First-principles data

Within r2SCAN with HSE06 band edges, a Mg(Be) center in wurtzite beryllia in P63mc (remark: the carriers may be the host's own; the host's gap may be too narrow; the carriers probably lie mostly on the host's atoms) is found to have a transition level (0/2-) above E_v of 9.21 eV and a transition level (0/2-) below E_c of 0.36 eV.